{"compound": "wurtzite zinc monoxide", "system": "(0001)-plane biaxial strain: -1.5%, cell clamped out of plane", "method": "RPBE", "total energy per atom referenced to zero strain [meV atom⁻¹]": 4.603, "mean in-plane normal stress in the tension-positive convention [GPa]": -4.247}
{"compound": "MgZnSe2", "space_group": "R-3m", "system": "-2.4% uniaxial strain along [0001]", "method": "GGA-PBE", "total energy per atom referenced to zero strain [meV atom⁻¹]": 3.934, "uniaxial stress (tension positive) [GPa]": -2.545}
{"compound": "α-germanium(II) telluride", "space_group": "R3m", "system": "+2.4% biaxial strain parallel to (0001)", "method": "GGA-PBEsol", "total energy per atom referenced to zero strain [meV atom⁻¹]": 9.032, "mean in-plane normal stress in the tension-positive convention [GPa]": 2.224}
{"compound": "rutile tin(IV) oxide", "system": "-4.5% biaxial strain parallel to (001)", "method": "PET-OMAD-S (machine-learned potential)", "total energy per atom referenced to zero strain [meV atom⁻¹]": 47.10, "mean in-plane normal stress in the tension-positive convention [GPa]": -14.37}
{"compound": "Rb", "space_group": "Im-3m", "system": "+0.8% biaxial strain in the (111) plane", "method": "MACE-MPA-0 (machine-learned potential)", "total energy per atom referenced to zero strain [meV atom⁻¹]": 0.299, "mean in-plane normal stress in the tension-positive convention [GPa]": 0.069}
{"compound": "wurtzite indium mononitride", "space_group": "P6_3mc", "system": "(0001)-plane biaxial strain: +4.5%, cell clamped out of plane", "method": "PET-OMAD-S (machine-learned potential)", "total energy per atom referenced to zero strain [meV atom⁻¹]": 54.41, "mean in-plane normal stress in the tension-positive convention [GPa]": 11.26}
{"compound": "trigonal AlInN2", "space_group": "P3m1", "system": "(0001)-plane biaxial strain: +1.6%, cell clamped out of plane", "method": "GGA-PBE", "total energy per atom referenced to zero strain [meV atom⁻¹]": 6.564, "mean in-plane normal stress in the tension-positive convention [GPa]": 5.283}
{"compound": "tetragonal Ge3Si", "space_group": "P-4m2", "system": "(001)-plane biaxial strain: +3%, cell clamped out of plane", "method": "Tersoff (force field)", "total energy per atom referenced to zero strain [meV atom⁻¹]": 22.02, "mean in-plane normal stress in the tension-positive convention [GPa]": 5.026}